Calculated properties

DFT (PBEsol) gives La4N2O3 (#12) a softest optical mode frequency at q = 0 (negative if unstable) of 67.39 cm⁻¹, a relative permittivity εr (electronic contribution, averaged over directions) of 5.854, a lattice thermal conductivity (κxx + κyy + κzz)/3 at 300 K of 3.149 W/m-K, a direction-averaged lattice contribution to the thermal conductivity at 300 K with every element isotopically pure of 3.150 W/m-K and an isotropically averaged refractive index n(λ → ∞) of 2.420.